formula, system, method, smallest bonded Ru–Al distance [Å], Ru-Al bond length (max) [Å], shortest Ru–Ru bond [Å], longest Ru–Ru bond [Å], distance from Ru to the nearest C atom of the adsorbate [Å], longest surface–adsorbate Ru–C bond [Å]
"bare, unpassivated (110) RuAl", "surface Ru atom (bonded to 6 Al and 4 Ru, and to 2 C of the adsorbate; 0.2 Å above the adsorbate-free surface's top heavy atom) beside intact adsorbed hexafluoroacetylacetone (enol), surface coverage 1.00 nm⁻²", r2SCAN+rVV10, 2.52, 2.70, 2.95, 3.09, 2.13, 2.18